cubic NbW3 (#223) was studied in r²SCAN, where its mean atomic volume equals 17 Å³/atom. A15 tantalum was studied in BEEF-vdW, where its N(E) within ~0.2 eV of EF equals 0.937 states/eV per atom.